r2SCAN+rVV10 shifted to the HSE06 gap gives C₈H₉N₃O₂S₂ (#2) an index of refraction at 589 nm along a principal axis tilted 21° from a of 1.61, a RI at 589 nm (46° from the c axis) of 1.93 and a RI at 589 nm (vibration direction 39° from b) of 2.29.